| Formula | Space group | Theory | Volume [Å³/atom] |
|---|---|---|---|
| Ti4S | P2/c | r2SCAN | 17.2 |